Fe4Pt2Pd3 (C2/m), (100) surface, 4.0 Å film; PBEsol; surface energy 2.32 J/m2
HfZrSi2O8 (I-4m2); r2SCAN; onset of strong absorption (10 per μm) 5.771 eV; reflectance at 589 nm 10.46 %; refractive index at 589 nm 1.956; extinction coefficient at 589 nm 0.000; refractive index at 193 nm 2.532; extinction coefficient at 193 nm 0.555
RhAgTe4(100) slab (P2/m, No. 10), d_slab = 15.4 Å; HSE06; density of states within about 0.2 eV of the Fermi level 0.247 states/eV per atom
ordered ZrW0.5Mo0.5S4 (Pm, No. 6); r2SCAN+D3(BJ); density of states within about 0.4 eV of the Fermi level 0.516 states/eV per atom
ZrNbW2N4 (P-6m2); MACE-MPA-0 (machine-learned potential) (remark: doubtful: it relaxed to a cell whose proportions differ from the given one's by over 8%; without LO-TO splitting); highest zone-center phonon frequency 495 cm-1
Sc3SiC (Pm-3m, No. 221), As_Si, site fraction 1/7; HSE06; substitution energy -0.39 eV
NbCo2Al3 (P4/mmm, No. 123); PBEsol; density of states within about 0.2 eV of the Fermi level 0.553 states/eV per atom; shear modulus (Hill average) 102.2 GPa; Young's modulus (Hill average) 257.2 GPa; elastic constant C11 300.7 GPa; elastic constant C12 111.0 GPa; elastic constant C13 130.3 GPa
ZrNi2Ga, slab cut parallel to the (110) plane, with a thickness of about 8 Å; HSE06; work function 3.81 eV
Al7P4SbAs2 (P1, No. 1); PBEsol; bulk modulus 77 GPa
LaAuS2 (C2/m, No. 12); HSE03; calculated smallest direct gap 2.354 eV
Au3Ag3Ga (P63/m, No. 176); LDA; density of states within about 0.4 eV of the Fermi level 0.285 states/eV per atom
ordered Sc3.5Ga1.5N (Cmmm, No. 65); PBEsol; density of states within about 0.4 eV of the Fermi level 0.510 states/eV per atom
KNa3O2 (Imma); HSE06; energy of mixing from K2O and Na2O in the P42/mnm structure 26.52 meV/atom
Rb4Au2O (C2/m); r2SCAN; mean electron effective mass 0.63 m_e
ordered Li2MgSi0.5Ge0.5 (Cmm2, No. 35), P_Si, site fraction 1/4; LDA (remark: doubtful: the moment doesn't fit the electron count, so bands are partly filled on this k-mesh); calculated gap between filled and empty levels 0.000 eV
ordered Pb2CdSe1.5Te1.5 (Cm, No. 8), neutral V_Te (site 3 of 3), 36-atom supercell; HSE06; calculated widest gap near the Fermi level 0.498 eV; calculated gap between filled and empty levels 0.498 eV